DFT results

CaBi in No. 194 by DFT (r2SCAN) => energy of formation -0.77 eV/atom